compound  symmetry  functional  result
trigonal ScGaAl$_{2}$O$_{6}$  P$\bar{3}$m1  PBE  cell volume per atom 10.3 Å3/atom
cubic CaSrSn$_{2}$O$_{6}$  Fm$\bar{3}$m  PBEsol  compression modulus 160 GPa